DFT results

Crystal  Case  Functional  Remark  Result
As dangling bond (backed by one As, one Ga and one In) with added NH$_2$ near the interface of Al$_2$O$_3$ on As-terminated In$_{0.5}$Ga$_{0.5}$As(001)  0.9 Å into the In0.5Ga0.5As from interface 1, the upper As-terminated (001) face of In0.5Ga0.5As against Al2O3  HSE06 hybrid DFT  one site in one model; the site was built around H, so may be tight; a lower structure may be missing; the passivant also bonds to other atoms; its depth differs with its charge; not checked against measurements  passivation reaction energy (exothermic negative), exchanging atoms with N$_2$ and H$_2$ gas molecules, Fermi level at mid-gap of In$_{0.5}$Ga$_{0.5}$As -1.24 eV; passivation energy using NH$_3$, liberating 1/2 H$_2$, negative when exothermic, with E$_F$ at gap centre of In$_{0.5}$Ga$_{0.5}$As -0.13 eV
a Si dangling bond (backed by three O) with added NH2 near the interface of SiO2 on Si0.5Ge0.5(001) strained to Si  3.2 Å into the amorphous SiO2 from interface 2  HSE06 hybrid DFT  one site in one model; the site was built around H, so may be tight; a lower structure may be missing; its depth differs with its charge; not checked against measurements  passivation reaction energy (exothermic negative), exchanging atoms with N$_2$ and H$_2$ gas molecules, Fermi level at mid-gap of Si$_{0.5}$Ge$_{0.5}$ -3.50 eV; passivation energy using NH$_3$, liberating 1/2 H$_2$, negative when exothermic, with E$_F$ at gap centre of Si$_{0.5}$Ge$_{0.5}$ -2.39 eV
a regular Ge-Ge bond with added NH near the interface of nitrided GeO2 on Ge(001)  1.1 Å into the Ge from interface 2  HSE06 hybrid DFT  one site in one model; a lower structure may be missing; the defect moves or rebonds away from this site; not checked against measurements  ΔE$_{rxn}$ for passivation against N$_2$ and H$_2$ molecules at a mid-gap E$_F$ of Ge (negative exothermic) 0.00 eV; passivation ΔE (exothermic negative) for reaction with NH$_3$ giving off H$_2$, Fermi level at gap center of germanium 1.11 eV
V_O+NH defect near the interface of orthorhombic-phase Hf$_{0.5}$Zr$_{0.5}$O$_2$(100) on amorphous SiO$_2$  0.3 Å into the orthorhombic Hf0.5Zr0.5O2 from interface 1  HSE06 hybrid DFT  one site in one model; not checked against measurements  passivation reaction energy (negative if exothermic) exchanging atoms with N2 molecules and H2 molecules (Fermi level at mid-gap of orthorhombic Hf0.5Zr0.5O2) -0.63 eV; passivation reaction energy (negative if exothermic) from NH3, releasing H2 (Fermi level at mid-gap of orthorhombic Hf0.5Zr0.5O2) 0.49 eV
an S vacancy with added NH near the interface of amorphous SiO2 on monolayer MoS2  1.5 Å into the monolayer MoS2 from interface 1  r²SCAN+rVV10  one site in one model; not checked against measurements  passivation reaction energy (negative if exothermic) exchanging atoms with N2 molecules and H2 molecules (Fermi level at mid-gap of monolayer MoS2) -2.94 eV; passivation reaction energy (negative if exothermic) from NH3, releasing H2 (Fermi level at mid-gap of monolayer MoS2) -1.94 eV
vacant O site with NH introduced, near the interface of amorphous HfO$_2$ on amorphous SiO$_2$  1.2 Å into the amorphous HfO2 from interface 1  r2SCAN meta-GGA  one site in one model; a nearby site is lower; a lower state of another sort isn't counted; a lower structure may be missing; not checked against measurements  E$_{pass}$ (N$_2$ and H$_2$ molecular references, < 0 if exothermic) at E$_F$ = E$_{midgap}$ of amorphous HfO$_2$ -2.02 eV; energy change on passivating with NH$_3$ and liberating H$_2$ (negative if exothermic), E$_F$ at mid-gap of amorphous HfO$_2$ -1.03 eV
regular Si-Si bond with added NH near the interface of SiO2 on Si0.75Ge0.25(001) strained to Si  1.6 Å into the Si0.75Ge0.25 from interface 1  r2SCAN meta-GGA  one site in one model; a lower structure may be missing; not checked against measurements  passivation reaction energy (exothermic negative), exchanging atoms with N$_2$ and H$_2$ gas molecules, Fermi level at mid-gap of Si$_{0.75}$Ge$_{0.25}$ -1.34 eV; passivation reaction energy (negative if exothermic) from NH3, releasing H2 (Fermi level at mid-gap of Si0.75Ge0.25) -0.35 eV
Si dangling bond (backed by three O) with added NH2 near the interface of nitrided SiO2 on Si(001)  5.9 Å into the amorphous SiO2 from interface 1  HSE06 hybrid DFT  one site in one model; the site was built around H, so may be tight; a lower structure may be missing; not checked against measurements  ΔE$_{rxn}$ for passivation against N$_2$ and H$_2$ molecules at a mid-gap E$_F$ of Si (negative exothermic) -2.64 eV; reaction energy for passivation by NH$_3$ with release of 1/2 H$_2$ (E$_F$ at Si mid-gap, negative = exothermic) -1.53 eV
O vacancy with added NH near the interface of SiO2 on the polar faces of 4H-SiC  0.9 Å into the amorphous SiO2 from interface 1, the Si face, (0001), of 4H-SiC against SiO2  HSE06 hybrid DFT  one site in one model; not checked against measurements  passivation reaction energy (negative if exothermic) exchanging atoms with N2 molecules and H2 molecules (Fermi level at mid-gap of 4H-SiC) -2.61 eV; passivation reaction energy (negative if exothermic) from NH3, releasing H2 (Fermi level at mid-gap of 4H-SiC) -1.50 eV
O vacancy with added NH near the interface of HfO2/SiO2 on Si(001)  0.1 Å into the amorphous SiO2 from interface 1, the upper (001) face of Si against SiO2  r2SCAN meta-GGA  one site in one model; not checked against measurements  ΔE$_{rxn}$ for passivation against N$_2$ and H$_2$ molecules at a mid-gap E$_F$ of Si (negative exothermic) -1.91 eV; passivation ΔE (exothermic negative) for reaction with NH$_3$ giving off H$_2$, Fermi level at gap center of silicon -0.92 eV